Calculated properties

Calculations on interstitial O near the interface of amorphous SiO2 on amorphous InGaZnO4 (model 2) (1.1 Å into the amorphous InGaZnO4 from interface 2, bonded to 2 In + 1 Zn at charge +2, bonded to 2 In + 1 Zn at charge -2) with r2SCAN (remark: one site in one model; the glass itself may hold the carrier; the defect moves or rebonds away from this site; the same calculation in HSE06 missed its lab check) yield an Et − Ev (+1/0), a-InGaZnO₄ of 0.26 eV.